formula, case, functional, remark, transition level above valence band of bixbyite In2O3 (+5/+4) [eV], transition level above valence band of bixbyite In2O3 (+4/0) [eV]
N on O's site near the interface of amorphous Al2O3 on bixbyite In2O3(001), 2.5 Å into the bixbyite In2O3 from interface 1, HSE, one site in one model; includes a wider rearrangement of the stack; an unsure charge correction; this method missed its lab check, 0.99, 1.85